First-principles data

We ran r2SCAN on CrB-type ScSi in Cmcm and found that its mean energy of a set of vacancies is 2.13 eV.